An interstitial C atom (C_i) in stibnite diantimony trisulfide was studied in hybrid DFT (HSE06), where its distance from the C atom to its nearest neighbour, S (charge +4) equals 1.68 Å, its distance from the C atom to its nearest neighbour, S (charge +2) equals 1.79 Å and its distance from the C atom to its nearest neighbour, S (charge -2) equals 1.74 Å.